DFT results

Task: estimate the r²SCAN+D3(BJ) result for the (100) surface of Cu2Ge3O8 (space group C2/m) (9.6 Å film) (remark: not the ground state).
Answer: max. atomic spin moment ms 0.705 Bohr magnetons

Task: estimate the HSE06 result for a NaNiO2(0 1 0) slab (space group P21/c) (13.5 Å film).
Answer: max. atomic spin moment ms 1.601 Bohr magnetons